TPSS run on AuCo5Sn6 in P-3m1 finished: net magnetization = 0.30 μB per atom